ZrSiO₄ in I4₁/amd, tetragonal, substitutional Be on the Zr site (Be(Zr)); DFT-HSE06; lowest stable net charge -2 e
vapor-phase conversion of WBr₅ to W(CH₃CH(CH₃)O)Br₄ by protonolysis with CH₃CH(CH₃)OH (byproduct HBr); ωB97X-D3(BJ); length of the first reactant's tungsten–bromine bond undergoing reaction 2.39 Å; BO_Mayer(W–Br) of the reacting bond in reactant 1 1.20; Hirshfeld charge of W in the first reactant 0.39 e; d(H–O) of the reacting bond in the second reactant 0.96 Å; Mayer bond order of the reacting H-O bond in the second reactant 0.98
gas-phase dissociative electron attachment e⁻ + BMe2(dmae) → BMe2⁻ + dmae, dmae: 2-dimethylaminoethoxo; B2GP-PLYP-D3(BJ)//ωB97X-D3(BJ) (remark: not checked against measurements); E_th (thermochemical, 0 K) 5.99 eV
In dangling bond (backed by two P and one O) with added OH near the interface of HfO2 on In-terminated InP(001), InP side of interface 2 with HfO₂ (lower InP(001) face, cation-terminated), distance 1.0 Å; DFT-r2SCAN (remark: one site in one model; the carrier is trapped on other atoms nearby; the site was built around H, so may be tight; a lower structure may be missing; the passivant also bonds to other atoms; its depth differs with its charge; not checked against measurements); BE relative to a free OH radical (positive = bound), charge state 0 initial and final 3.89 eV
oxygen interstitial close to the amorphous ZrO₂/amorphous Al₂O₃ interface, within the a-Al₂O₃ film, 1.5 Å away from interface no. 1, (1 Al, 3 Zr)-coordinated at net charge +2, (3 Al, 1 Zr)-coordinated at net charge -2; DFT-HSE06 (remark: one site in one model; a metastable level; the defect moves or rebonds away from this site; its depth differs with its charge; this method missed its lab check); E_t − E_v (+2/+1), a-ZrO₂ 1.60 eV; (+2/+1) charge transition level below the CBM of amorphous ZrO₂ 3.46 eV; E_t − E_v (+2/+1), a-Al₂O₃ 1.60 eV; (+2/+1) charge transition level below the CBM of amorphous Al₂O₃ 3.84 eV
clean Pt(111), surface Pt atom (bonded to 9 Pt, and to Si of the adsorbate; 0.1 Å above the adsorbate-free surface's top heavy atom) beside the adsorbed product of the step SiH4 → SiH3* + H*, surface coverage 0.94 nm⁻²; r²SCAN+rVV10 (remark: the program warned about the relaxation's electronic state; the product may have lower forms); minimum bond distance r_min(Pt–Pt) 2.76 Å; length of the longest platinum–platinum bond 2.88 Å; r(Pt_surf–Si_ads) 2.31 Å
4H-SiC, Ge-vacancy pair (Ge(Si)–Vac(Si)), both on k sites of Si, spin moment 2 μB in charge state -2 and 1 μB in charge state -3; DFT-HSE06 (remark: the spin is unsure; the pair isn't bound at some charges; such values missed their lab check); reorganisation energy λ for q = -2, starting at the q = -3 equilibrium geometry 0.33 eV; HR factor, q = -2, starting at the q = -3 geometry 4.4; effective mode energy in charge state -2, one-dimensional -2/-3 configuration coordinate 64 meV; reorganisation energy λ for q = -3, starting at the q = -2 equilibrium geometry 0.35 eV; HR factor, q = -3, starting at the q = -2 geometry 4.6; effective mode energy in charge state -3, one-dimensional -2/-3 configuration coordinate 69 meV
dried amorphous SiO2, with strained, exposed Si and 1.4 free OH per nm², reaction O-H* + AlMe3 → O-AlMe2* + CH4 (first ligand exchange), 1.45 nm² surface cell; transition-state theory on ωB97M-V//r²SCAN+rVV10 (remark: r2SCAN+rVV10 missed its lab check on barriers; one patch of a glass that a learned potential made); base-10 logarithm of the per-site rate (s⁻¹, per free site) of barrier crossing from the gas at 1 Torr and 300 °C 4.6; base-10 logarithm of the per-site rate (s⁻¹, per free site) of barrier crossing from the gas at 1 Torr and 400 °C 3.9; lg(k/s⁻¹), adsorbed state → TS, at 100 °C 6.2; lg(k/s⁻¹), adsorbed state → TS, at 200 °C 7.4; lg(k/s⁻¹), adsorbed state → TS, at 300 °C 8.2; lg(k/s⁻¹), adsorbed state → TS, at 400 °C 8.8
EtSH adsorbed on hydroxylated α-Al2O3(1-102), with 4.1 terminal OH and 4.1 bridging OH per nm², not dissociated, surface concentration 0.82E14 cm-2; HSE06-D3//r²SCAN+rVV10 (remark: not checked against measurements; at best metastable, as a reacted form is lower in r2SCAN+rVV10); adsorption energy (negative if bound) -1.27 eV
amorphous indium-zinc oxide (1:3 In:Zn), Zn atom (bonded to 4 O; 3.82 Å from the defect) at an O vacancy (charge 0; the missing O was bonded to 2 In and 1 Zn; nearest metals Zn at 1.2 Å, In at 1.9 Å, In at 2.1 Å, Zn at 3.2 Å and Zn at 3.4 Å); DFT-r2SCAN (remark: not checked against measurements; a learned potential made the glass; with the core hole its sign may differ); initial-state zinc 1s core-electron binding energy minus its mean value in the film without defects 0.21 eV; Zn 1s binding energy shift in the initial-state approximation, relative to the same atom without the defect 0.08 eV
initially clean W(110) with 7.1 F atoms added per nm², recoil ejection of W from the surface, kick along the outward normal to the W atom, which has 10 W-W and 2 W-F bonds to the surface and lies 1.55 Å below the highest atom, 0.85 nm² cell at 0 K, one trajectory after a recoil of 11.98 eV, the departing fragment being the kicked atoms with any ligands that hung on them, less any that have broken away; r²SCAN molecular dynamics; normal-component kinetic energy of the leaving fragment at 169.57 fs 0.85 eV; normal-component kinetic energy of the leaving fragment at 231.68 fs 0.36 eV; normal-component kinetic energy of the leaving fragment at 316.67 fs 0.26 eV
•Si≡O3 defect near the SiO₂/Si(110) interface, 4.3 Å into the amorphous SiO2 from interface 2, total charge 0, reaction: Si-H + HCl → Si-Cl + H2; r²SCAN+rVV10 (remark: one path at one site in one model; not checked against measurements); activation energy of the reverse reaction 2.50 eV
aqueous SnF₃-OSn(OH)₃ + HF + H₃O⁺ reaction (Sn–O cleavage, SnO₂ cluster model), 3 extra explicit H2O, [preassociated etchant] = 1 M, via initial coordination of the entering group to the metal; r²SCAN-D4/SMD//B3LYP-D4 (remark: this method missed its lab check; includes the metal's uptake of water; the metal may hold too few waters; forms with a further bridge, which can be much lower, were left out); relative Gibbs energy of the pre-reactive complex (25 °C, separated reactants as zero) -175.5 kJ mol⁻¹; relative Gibbs energy of TS1 (Sn-F bond forming and H transfer, 25 °C, separated reactants taken as zero) -119.6 kJ mol⁻¹; relative Gibbs energy ΔG of the intermediate (bond uncleaved, incoming non-water group bound to the metal, 25 °C, separated reactants as zero) -199.5 kJ mol⁻¹; free energy of the second transition state (Sn–O bond breaking) relative to the isolated reactants at 25 °C -137.7 kJ mol⁻¹
(Si2Ga)≡N• dangling bond near the Si₃N₄/polar Al₀.₂₅Ga₀.₇₅N interfaces, 1.3 Å on the a-Si₃N₄ side of interface 1, Al₀.₂₅Ga₀.₇₅N(0001) metal face; DFT-r2SCAN (remark: one site in one model; shallow levels aren't counted; the carrier is trapped on other atoms nearby); energetically favoured charge state with E_F at the top of the Al₀.₂₅Ga₀.₇₅N valence band 1 e; stable charge q at the Al₀.₂₅Ga₀.₇₅N conduction-band edge Fermi level position -1 e
pristine C54 TiSi₂(001), surface Ti atom (bonded to 8 Si, and to O of the adsorbate; 0.1 Å above the adsorbate-free surface's top heavy atom) beside reacted W(CO)6 (split into C6O5W (on Si and Ti) and O (on Si and Ti)), surface coverage 0.64 nm⁻²; r²SCAN ΔSCF on r²SCAN+rVV10 geometries (remark: its lab check passed, but had no case like this; the thin slab distorts; the surface is metastable, as it has a lower form; other products may be lower); Ti 2p3/2 core-level shift with respect to the substrate line 0.60 eV; initial-state contribution to the Ti 2p3/2 core-level shift relative to the substrate peak 0.95 eV; Ti 2p3/2 XPS shift due to final-state effects, measured from the substrate's own peak -0.35 eV
P21/c monoclinic phase of HfO₂ with C dopants at 3.12% of anion sites and charge-neutralizing O vacancies at 3.12% of sites, Hf₃₂C₂O₆₀ supercell, cell shape and volume relaxed to zero stress; r²SCAN+rVV10; lattice angle β 99.8 °; cell volume divided by the number of cation sites 34.61 Å3
the gas-phase ligand exchange RhCl(PF3)2 + SiH2I2 → RhI(PF3)2 + SiH2ClI; PW6B95-D3(BJ)//ωB97X-D3(BJ) (remark: not checked against measurements; the saddle lies below the separated products); enthalpy of activation at 298 K (singlet pathway, from separated reactants) -65.5 kJ mol⁻¹
a Si vacancy with added 3 H near the interface of HfSiO4 on Si(001), 3.1 Å into the Si from interface 1, the upper (001) face of Si against HfSiO4; DFT-HSE06 (remark: one site in one model); net magnetic moment (spin only) in charge state -1 0.00 μB
the gas-phase protolysis PtF6 + HN(CH3)2 → Pt(N(CH3)2)F5 + HF; PW6B95-D3(BJ)//ωB97X-D3(BJ) (remark: the same calculation in ωB97M-V missed its lab check on transition metals' reaction enthalpies; spin-contaminated; a species has a lower, rearranged form; strong spin-orbit coupling is left out); enthalpy of reaction at 298 K -318.5 kJ mol⁻¹
gaseous TiCl3(NMe2), name: trichloro(dimethylamido)titanium; binary-encounter-Bethe (BEB) theory on G0W0 levels//ωB97X-D3(BJ) (remark: not checked against measurements); electron-impact total ionization cross section (TICS) at 70 eV 21.9 Å²; electron-impact total ionization cross section (TICS) at 100 eV 21.2 Å²; electron-impact total ionization cross section (TICS) at 200 eV 16.7 Å²; electron-impact total ionization cross section (TICS) at 500 eV 9.71 Å²; electron-impact total ionization cross section (TICS) at 1000 eV 5.86 Å²
amorphous indium-zinc oxide (1:5 In:Zn), O atom (neighbours Zn at 1.91 Å (which has 3 O), Zn at 2.07 Å (4 O), Zn at 2.14 Å (4 O), In at 2.14 Å (5 O); 2.35 Å from the defect) at an O vacancy (charge +2; the missing O was bonded to 1 In and 3 Zn; nearest metals Zn at 1.7 Å, Zn at 1.9 Å, Zn at 2.5 Å, In at 2.7 Å and Zn at 3.3 Å); r²SCAN with half a core hole (remark: such values missed their lab check; a learned potential made the glass; includes a lasting rearrangement of the glass); O K-edge absorption onset shift relative to the same atom without the defect 0.21 eV; E_centroid(with defect) − E_centroid(without defect) for the same atom's O K-edge absorption -0.37 eV
Ge(100)-(2×1):H (one H on each dimer atom) with 3.1 H per nm² replaced by Cl, 1.28 nm² surface cell; r²SCAN+rVV10 (remark: this method missed its lab check on level shifts); vacuum-referenced VBM of the slab's upper half -5.94 eV; conduction band minimum of the slab's upper half relative to vacuum -4.54 eV
self-supporting (110)-cut sheet of tetragonal anatase (I41/amd) TiO₂ made up of 12 layers of cations, 3 H₂O adsorbed on each surface per 25 Å² cell; r²SCAN+rVV10 (remark: not checked against measurements; some molecules are loosely bound and turn easily; sensitive to the arrangement of H); mean bond distance from O to its 2 nearest-neighbor cations at the surface where the vacuum level is lower 1.86 Å; average net charge from Bader partitioning for oxygen bonded to 2 cations at the surface with the lower vacuum energy level -1.11 e; average bond length of 1-fold cation-coordinated OH at the termination with the lower vacuum level 1.94 Å; atoms-in-molecules (AIM) charge averaged over OH species bonded to 1 cation on the face with the lower-lying vacuum level -0.62 e; average bond length d of OH with 2 cation neighbors on the lower-vacuum-level side 2.03 Å; average partial charge (Bader) on OH attached to 2 cations on the face where the vacuum level is lower -0.62 e
cubic BAs in F-43m, interstitial Ni, neutral; HSE06 (partly with r²SCAN force constants) + T-matrix (remark: not checked against measurements); frequency of the lowest phonon-scattering resonance, sharp or broad, determined from scattering phase shifts 2.1 THz
oxygen interstitial close to the amorphous Al₂O₃/amorphous InGaZnO₄ interface, depth 0.5 Å in amorphous InGaZnO₄ measured from interface 2, bonds to 1 O and 1 Zn in the +2 charge state and to 1 Al, 2 In and 1 Zn in the -2 state; DFT-HSE06 (remark: one site in one model; shallow levels aren't counted; includes a wider rearrangement of the stack; its depth differs with its charge); energetically favored charge state with the Fermi level at the top of the valence band of amorphous InGaZnO₄ 2 e; q(E_F = E_CBM), a-InGaZnO₄ -2 e
outward diffusion of O at the Si/Ti-terminated Ti5Si3(0001) surface, the most weakly bound atom of an adsorbed layer of 10.4 O atoms/nm² (5 per cell), with the others left on the surface, from its most stable site up to 2.15 Å deep to that on the surface; BEEF-vdW on rescaled rev-vdW-DF2 geometries (remark: not checked against measurements; the saddle leads to a state with another adatom moved); overall energy barrier without zero-point correction 2.36 eV
Ti substituting for Al at the coincidence interface of RuAl(110) with Ta-terminated WC-type TaN(0001), one solute atom per 1.51 nm², with TaN strained 1.6% and -0.5% to fit a 6:10 surface-cell match at 24.7° rotation; DFT-PBEsol (remark: not checked against measurements; an idealized interface, with no sites tried inside the TaN); E_seg,min (from a substitutional site in bulk RuAl, negative if bound) 0.01 eV
H_fcc/Ru(0001) at θ_H = 1, Cl atom (bonded to In; one of 3 alike) of intact adsorbed InCl3, surface coverage 0.99 nm⁻²; RPBE ΔSCF on r²SCAN+rVV10 geometries (remark: not checked against measurements); Cl 2p3/2 BE shift (after adding the work function of the surface without adsorbates, reference: Cl attached to In in InCl₃ vapor) -3.56 eV
C_i near the SiO₂/4H-SiC(11̄00) interface, located 0.6 Å inside the amorphous SiO₂ layer from interface 2, coordinated by 1 O + 1 Si at charge +2 and by 3 Si at charge -2; DFT-r2SCAN (remark: one site in one model; includes a wider rearrangement of the stack; its rebonding leaves an atom further out short of a bond; the defect moves or rebonds away from this site; the same calculation in HSE06 missed its lab check); defect effective U parameter centered on charge state -1 0.66 eV
W/o-Hf₀.₅Zr₀.₅O₂/W stack in short circuit ((001)-oriented Pca2_1 film, (110)-oriented metal), 8 cation planes thick, ordered alloy, bcc W strained to fit the film, abrupt single-domain model, polarization counted from cubic fluorite, with Ta in place of the metal of the electrode's first plane at its top interface, polarized toward the top interface, planes counted from the interface that the polarization points away from; r²SCAN+rVV10 (remark: not checked against measurements); average Bader charge of the cations in cation plane 7 2.66 e; average Bader charge of the cations in cation plane 8 2.18 e
a-SiO₂/ML-MoS₂, added F atom (bonded to 3 Mo at 2.20 Å; 1.9 Å into the monolayer MoS2 from the interface) at an S vacancy with added 2 F (charge 0; 0.8 Å into the monolayer MoS2 from the interface) in a stack; PBEsol ΔSCF on HSE06+D3(BJ) geometries (remark: atoms' shifts narrowly missed their lab check; one small model of the interface; a final state kept from drawing electrons into an empty level); F 1s BE with respect to the VBM of monolayer MoS₂ (calibrated to one measured peak) 685.07 eV
ZrHfO₄ in Pc, monoclinic, Mg-vacancy pair (Mg(Hf)–Vac(O)), at an O site coordinated by 2 Hf and 2 Zr (mean distance 2.19 Å), magnetic moment 1 μB in charge state -1 and 0 μB in charge state -2, metastable configuration in charge state -1; HISS; ΔQ in the one-dimensional configuration coordinate diagram (-1/-2) 2.43 amu^½ Å; peak atomic displacement for the -1/-2 charge-state pair 0.11 Å